Calculated properties

Compound; Space group; Method; Result
C12H17NO2S4; No. 2; r²SCAN+rVV10; "mean Bader basin volume (C) 10.1 Å³; mean Bader basin volume (H) 6.2 Å³; mean Bader basin volume (O) 18.7 Å³; mean Bader basin volume (N) 14.8 Å³; mean Bader basin volume (S) 17.9 Å³"
β-Sn2P2O7; -; DFT-r2SCAN; mean electron effective mass 0.88 m_e